formula, case, method, remark, result
a-Si₃N₄ with an areal density of 4.3 per nm² for NH₂ and 4.3 per nm² for NH, "reaction N-H* + Hf(NMe2)4 → N-Hf(NMe2)3* + HNMe2 (Hf(NMe2)4 = tetrakis(dimethylamido)hafnium) at a full inhibitor layer of HCOOH (bound by HCOOH + NH2* → CHO2* + NH3; 4.3 per nm²), less one molecule per cell,, 1.16 nm² supercell", optB88-vdW//r2SCAN+rVV10, not checked against measurements; its edge-sharing tetrahedra may be unusually reactive; one patch of a glass that a learned potential made; other bonds change too; the separated products may be too high; the slab has a lower form, net reaction energy with reactants and products at infinite separation -1.86 eV
clean NiAl(110) surface, "reaction MoCl5 → MoCl4* + Cl* at a full inhibitor layer of aniline (bound by aniline → C6H6N* + ½ H2; 4.3 per nm²), 0.92 nm² supercell", optB88-vdW//r2SCAN+rVV10, "not checked against measurements; the inhibitors move aside, over an unknown barrier", "reaction energy to the adsorbed products, relative to the separated reactants -0.61 eV"
reaction chain-C6* → 2 CCC* on Al/Ir-terminated IrAl(110), chain-C6: a chain of bare carbon atoms, rev-vdW-DF2, not checked against measurements, reaction energy at infinite separation of the adsorbed species 0.82 eV
the reaction HCl* → Cl* + H* on Si-terminated tetragonal WSi2(112), -, rev-vdW-DF2, not checked against measurements, reaction energy at infinite separation of the adsorbed species -1.84 eV